[r2SCAN meta-GGA] Ta-W compound TaW4 (space group R-3m): lattice constant a = 4.512 Å, cell parameter along the c axis = 13.82 Å, D_calc = 18.73 g/cc, nearest-neighbor distance averaged over all atoms = 2.746 Å, shortest Ta–X distance (X in the first shell) = 2.769 Å, distance from tantalum to the furthest atom in its first coordination sphere = 2.791 Å